CuIr3Sr2 [R-3m] by DFT-PBEsol → ρλ perpendicular to the c-axis 9.961 10⁻¹⁶ Ω m², ρ0λ along c 35.32 10⁻¹⁶ Ω m², polycrystalline Poisson's ratio ν (Hill average) 0.351, isotropic aggregate VP 4.010 km s⁻¹, S-wave velocity of the polycrystalline material 1.923 km s⁻¹, Debye characteristic temperature from elastic data 244.3 K